{"formula": "Sr4Ni2O3(PO4)2", "sg": "R-3m", "xc": "DFT-r2SCAN", "formation energy [eV atom⁻¹]": -2.65}
{"formula": "TlLiF4", "sg": "I41/a", "xc": "DFT-r2SCAN", "atomic volume [A^3/atom]": 11.8}
{"formula": "AgBiOS", "sg": "P4/nmm", "xc": "HSE06+D3", "magnetization M [Bohr magnetons per atom]": 0.00}
{"formula": "KCr2H6", "sg": "I41/amd", "xc": "DFT-r2SCAN", "ρ [g/cc]": 2.62, "E_coh [eV atom⁻¹]": 2.57, "DOS(E_F) [per eV per atom]": 0.17}